Simulation summary

V₉Mo [C2/m, no. 12] was studied in MACE-MPA-0 (machine-learned potential), where its volume equals 14 Å³ per atom.
the (111) L12 TaRh₃ surface (8.9 Å thin film) was studied in r2SCAN+SOC, where its calculated bandgap energy equals 0.0 eV.